{"compound": "isolated slab with 6 metal-atom layers built from bulk P42/nmc ZrO2 in the (101) orientation", "system": "Miller indices referred to a 3.6 × 3.6 × 5.2 Å cell, clean surface", "method": "one-shot HSE06 on r2SCAN+rVV10 orbitals and geometries", "remark": "not checked against measurements", "surface energy (mean of both faces) [J/m²]": 1.16, "energy relative to the bulk monoclinic (P21/c) phase [meV per cation]": 371.4, "energy of the crystal that it was cut from relative to the bulk monoclinic (P21/c) phase [meV per cation]": 96.6}
{"compound": "vacuum-separated Hf0.5Zr0.5O2 (101) slab containing 12 cation planes and constructed from the non-centrosymmetric orthorhombic structure (space group Pca2_1)", "system": "c as the polar axis, Hf layers alternating with Zr layers, 37 Å² surface cell with 3 H2O added to each side and 1 H⁺ removed from the positive side and placed on the negative side", "method": "one-shot HSE06 on r2SCAN+rVV10 orbitals and geometries", "remark": "not checked against measurements", "surface energy (mean of both faces, relative to the crystal and free H2O at 0 K) [J/m²]": -0.04, "energy relative to the bulk monoclinic (P21/c) phase and free H2O at 0 K [meV per cation]": 59.1, "energy of the crystal that it was cut from relative to the bulk monoclinic (P21/c) phase [meV per cation]": 66.1, "energy change from the bare film (per cell, taking up H2O, negative if favorable) [eV]": -8.901}
{"compound": "isolated slab with 6 metal-atom layers built from bulk P21/c HfO2 in the (010) orientation", "system": "double-sided HF adsorption, 1 per side per 26 Å² cell", "method": "r2SCAN on r2SCAN+rVV10 geometries", "remark": "not checked against measurements", "surface energy (mean of both faces, relative to the crystal and free HF at 0 K) [J/m²]": 0.35, "energy relative to the bulk monoclinic (P21/c) phase and free HF at 0 K [meV per cation]": 95.2, "energy change from the bare film (per HF taken up, negative if favorable) [eV]": -2.000}